{"formula": "Hf₃Ni₂Os₃B₂", "sg": "Pmma", "xc": "r2SCAN meta-GGA", "formation enthalpy [eV/atom]": -0.67}
{"formula": "KRh₃Ge₂Sb", "sg": "I4/mmm", "case": "no spin", "xc": "r2SCAN+rVV10", "formation enthalpy [eV/atom]": -0.41}